Simulation summary

We ran LC-ωPBE-D3(BJ)/SMD//B3LYP-D4 on Si–O scission in Si(OH)3-OH by HF(aq) (no further explicit waters, etchant at 1 mol/L, associative path) (remark: this method missed its lab check) and found that its G_rel of the reactant complex (RC) at 25 °C, with the infinitely separated reactants set to zero is 6.5 kJ/mol, its Gibbs free energy of the first transition state (Si-F bond formation and H transfer) relative to the separated reactants at 25 °C is 96.1 kJ/mol, its ΔG(separated reactants → intermediate adduct) at 25 °C is 7.2 kJ/mol and its product-complex free energy at 25 °C, referenced to the free reactants is -28.8 kJ/mol.